crystal & space group & case & functional & remark & result \\
\hline
quartz (silicon(IV) oxide) & P3$_2$21, #154 & P incorporated on the Si sublattice adjacent to Hf incorporated on the Si sublattice, charge state +1 & r²SCAN & - & Q_Si (Bader, single atom at r = 4.3 Å from the defect centre) 3.23 e; Q_Si (Bader, single atom at r = 4.5 Å from the defect centre) 3.24 e; Q_O (Bader, single atom at r = 4.7 Å from the defect centre) -1.61 e \\
bare Si(100) p(2×2) surface with tilted dimers & - & surface Si atom (bonded to 3 Si, and to N of the adsorbate; 0.3 Å below the adsorbate-free surface's top heavy atom; one of 2 alike) beside intact adsorbed Ta(NMe2)5, adsorbed at an areal density of 0.85/nm² & r2SCAN on r2SCAN+rVV10 geometries & partly dissociated, with a bond stretched by over 18%; at best metastable, as a reacted form is lower & Q$_{Bader}$ of Si (ground state) 0.49 e; Si Bader charge (core-hole state, incl. hole charge) -0.49 e; range (max − min) of Si 2p3/2 shifts over like atoms in the initial-state approximation 0.22 eV \\
NiSi(010) (clean surface, Pnma indexing, b = shortest axis) & - & Si atom (bonded to 3 H, and to 2 Ni of the surface; one of 2 alike) of intact adsorbed Si2H6, adsorbed at an areal density of 0.89/nm² & r2SCAN on r2SCAN+rVV10 geometries & the thin slab distorts; the surface is metastable, as it has a lower form; at best metastable, as a reacted form is lower & Q$_{Bader}$ of Si (ground state) 1.92 e; Si Bader charge (core-hole state, incl. hole charge) 0.87 e; ΔN$_{Bader}$ of the adsorbate (core-hole state minus ground state, overestimates charge transfer) 1.03; range (max − min) of Si 2p3/2 shifts over like atoms in the initial-state approximation 0.06 eV \\
pristine β-Si$_3$N$_4$(0001) & - & surface Si atom (bonded to 3 N, and to C of the adsorbate; 0.2 Å below the adsorbate-free surface's top heavy atom; one of 3 alike) beside reacted GaMe3 (split into Ga (on N) and 3 × CH3 (on Si)), adsorbed at an areal density of 0.67/nm² & r2SCAN on r2SCAN+rVV10 geometries & the surface is metastable, as it has a lower form; other products may be lower & Q$_{Bader}$ of Si (ground state) 2.98 e; Si Bader charge (core-hole state, incl. hole charge) 2.58 e \\